{"compound": "Ti-Mo compound Ti₂Mo", "space_group": "Fmmm, orthorhombic", "method": "PBEsol", "V/N [Å3/atom]": 16.0}